DFT results

reaction Ir(hfac)(CO)2* → Ir(hfac)(CO)* + CO* on Ir(111), hfac: hexafluoroacetylacetonate | harmonic transition-state theory on optB88-vdW//rev-vdW-DF2 (remark: the same calculation in rev-vdW-DF2 missed its lab check on barriers) | log10(k1/s⁻¹), forward step, T = 200 °C: 9.8 | log10(k1/s⁻¹), forward step, T = 300 °C: 10.4 | log10(k1/s⁻¹), forward step, T = 400 °C: 10.8 | log₁₀(k_−1/s⁻¹), reverse step, per site with θ = 1 for each reacting adsorbate, T = 300 °C: 8.0 | log10 of the reactive sticking probability at 300 °C: 0.0
sublimation of 1/2 Ta2Br10(s) to TaBr5(g), molecular solid crystallizing in C2/m, primitive cell containing 3 formula units | r2SCAN+rVV10//rev-vdW-DF2 (remark: the same calculation in rev-vdW-DF2 missed its lab check on differences between like compounds) | sublimation energy at 0 K without ZPE: 101.4 kJ mol⁻¹ | solid-to-gas enthalpy change at 298 K: 96.5 kJ mol⁻¹
CH3OH(a) → CH3O(a) + H(a) step on the C49-TiSi2(021) slab terminated by Si (bulk cell with a < c < b) | harmonic transition-state theory on r2SCAN+rVV10//rev-vdW-DF2 (remark: the same calculation in rev-vdW-DF2 missed its lab check on barriers) | log10(k1/s⁻¹), forward step, T = 200 °C: 9.9 | log10(k1/s⁻¹), forward step, T = 300 °C: 10.2 | log10(k1/s⁻¹), forward step, T = 400 °C: 10.5 | log₁₀(k_−1/s⁻¹), reverse step, per site with θ = 1 for each reacting adsorbate, T = 300 °C: -4.1 | log10 of the reactive sticking probability at 300 °C: -1.1
surface decomposition of AlH(CH3)I* to Al(CH3)I* + H* on the Al termination of Al3Ti(110) | harmonic transition-state theory on RPBE//rev-vdW-DF2 | log10(k1/s⁻¹), forward step, T = 200 °C: 9.7 | log10(k1/s⁻¹), forward step, T = 300 °C: 10.4 | log10(k1/s⁻¹), forward step, T = 400 °C: 10.8 | log₁₀(k_−1/s⁻¹), reverse step, per site with θ = 1 for each reacting adsorbate, T = 300 °C: 10.8 | log10 of the reactive sticking probability at 300 °C: 0.0